According to DD-r²SCAN, a defect pair of interstitial nitrogen and interstitial oxygen (N$_{i}$–O$_{i}$) in 4H-SiC (most stable configuration of each charge state) (remark: not checked against measurements) has a lowest principal value of the force dipole tensor at defect charge q = +1, Fermi level at the top of the valence band (positive when it dilates the crystal) of 10.2 eV, an elastic dipole tensor, middle principal component, q = +1, E$_{F}$ at VBM, positive if the defect expands the lattice of 15.3 eV and a highest elastic dipole principal value for the defect with charge +1, Fermi level at the top of the valence band (expansion positive) of 51.2 eV.
At the HSE06 level, a defect pair of a carbon atom occupying an oxygen lattice site and interstitial hydrogen (C$_{O}$–H$_{i}$) in alpha-Al$_{2}$O$_{3}$ (most stable configuration of each charge state) (remark: not checked against measurements) shows a lowest principal value of the force dipole tensor at defect charge q = -1, Fermi level at the top of the valence band (positive when it dilates the crystal) of 6.7 eV, an elastic dipole tensor, middle principal component, q = -1, E$_{F}$ at VBM, positive if the defect expands the lattice of 15.3 eV and a highest elastic dipole principal value for the defect with charge -1, Fermi level at the top of the valence band (expansion positive) of 17.5 eV.
At the HSE06 level, a defect pair of a silicon vacancy and interstitial fluorine (V$_{Si}$–F$_{i}$) in diamond cubic Si (Fd$\bar{3}$m, cubic) (most stable configuration of each charge state) shows a lowest principal value of the force dipole tensor at defect charge q = 0 (positive when it dilates the crystal) of -17.1 eV, a middle principal value of the elastic dipole tensor P$_{ij}$ at q = 0 (positive = expands the crystal) of 0.3 eV and a maximum eigenvalue of the elastic dipole tensor P$_{ij}$ for q = 0 (positive = expansive) of 7.0 eV.
According to DD-r²SCAN, a zirconium atom occupying a hafnium lattice site (Zr$_{Hf}$) in m-HfO$_{2}$ (most stable configuration of each charge state) (remark: not checked against measurements) has a lowest principal value of the force dipole tensor at defect charge q = 0 (positive when it dilates the crystal) of 0.6 eV, a middle principal value of the elastic dipole tensor P$_{ij}$ at q = 0 (positive = expands the crystal) of 0.9 eV and a maximum eigenvalue of the elastic dipole tensor P$_{ij}$ for q = 0 (positive = expansive) of 1.1 eV.
At the DD-r²SCAN level, Ge on Ga's site next to a vacancy of N in wurtzite GaN (P63mc) (in its lowest form at each charge) (remark: not checked against measurements) shows a lowest principal value of the force dipole tensor at defect charge q = +1, Fermi level at the top of the valence band (positive when it dilates the crystal) of -4.4 eV, an elastic dipole tensor, middle principal component, q = +1, E$_{F}$ at VBM, positive if the defect expands the lattice of -4.4 eV and a highest elastic dipole principal value for the defect with charge +1, Fermi level at the top of the valence band (expansion positive) of 5.5 eV.
At the r²SCAN level, an iridium atom occupying an aluminum lattice site (Ir$_{Al}$) in wurtzite AlN (most stable configuration of each charge state) (remark: not checked against measurements) shows a lowest principal value of the force dipole tensor at defect charge q = +2, Fermi level at the top of the valence band (positive when it dilates the crystal) of 1.9 eV, an elastic dipole tensor, middle principal component, q = +2, E$_{F}$ at VBM, positive if the defect expands the lattice of 1.9 eV and a highest elastic dipole principal value for the defect with charge +2, Fermi level at the top of the valence band (expansion positive) of 14.3 eV.
At the HSE06 level, Ag on Si's site in alpha-quartz SiO2 (P3221) (in its lowest form at each charge) (remark: the supercell may bias an open shell's anisotropy; not checked against measurements) shows a lowest principal value of the force dipole tensor at defect charge q = 0 (positive when it dilates the crystal) of -1.1 eV, a middle principal value of the elastic dipole tensor P$_{ij}$ at q = 0 (positive = expands the crystal) of 0.6 eV and a maximum eigenvalue of the elastic dipole tensor P$_{ij}$ for q = 0 (positive = expansive) of 8.5 eV.
At the r²SCAN level, interstitial beryllium (Be$_{i}$) in InGaZnO$_{4}$ (P2/m, monoclinic) (ordered cation arrangement, most stable configuration along its hopping path) (remark: a rival form or path lies close; not checked against measurements) shows a lowest principal value of the force dipole tensor at defect charge q = +2, Fermi level at the top of the valence band (positive when it dilates the crystal) of -2.0 eV, an elastic dipole tensor, middle principal component, q = +2, E$_{F}$ at VBM, positive if the defect expands the lattice of 4.1 eV and a highest elastic dipole principal value for the defect with charge +2, Fermi level at the top of the valence band (expansion positive) of 24.1 eV.
At the DD-r²SCAN level, a gold atom occupying a zirconium lattice site (Au$_{Zr}$) in monoclinic ZrO$_{2}$ (most stable configuration of each charge state) (remark: the supercell may bias an open shell's anisotropy; not checked against measurements) shows a lowest principal value of the force dipole tensor at defect charge q = +2, Fermi level at the top of the valence band (positive when it dilates the crystal) of -9.4 eV, an elastic dipole tensor, middle principal component, q = +2, E$_{F}$ at VBM, positive if the defect expands the lattice of 3.6 eV and a highest elastic dipole principal value for the defect with charge +2, Fermi level at the top of the valence band (expansion positive) of 5.2 eV.